Simulation summary

Compound, Space group, Case, Method, N–O bond length at the defect [Å]
MgO, Fm-3m, "N on O's site next to a vacancy of Mg, charge +1, Cs symmetry", PBEsol at r2SCAN's lattice, 1.318